First-principles data

According to HISS, C on O's site with added H near the interface of amorphous SiO2 on β-Ga2O3(-201) (3.2 Å into β-Ga<sub>2</sub>O<sub>3</sub> from interface 1) (remark: one site in one model; a metastable level in HSE06; the passivant doesn't stay bonded at the defect; its depth differs with its charge; the same calculation in HSE06 missed its lab check) has an ε(0/-1) above the β-Ga<sub>2</sub>O<sub>3</sub> valence band maximum of 2.64 eV. At the HISS level, (V_O + N) near the interface of β-Ga<sub>2</sub>O<sub>3</sub>(-201) with overlying amorphous Al<sub>2</sub>O<sub>3</sub> (distance from interface 2 into the amorphous Al<sub>2</sub>O<sub>3</sub>: 0.7 Å) (remark: one site in one model; includes a wider rearrangement of the stack; an unsure charge correction; the same calculation in HSE06 missed its lab check) shows an ε(+5/+1) above the β-Ga<sub>2</sub>O<sub>3</sub> valence band maximum of 2.57 eV and an ε(+5/0) above the β-Ga<sub>2</sub>O<sub>3</sub> valence band maximum of 2.61 eV.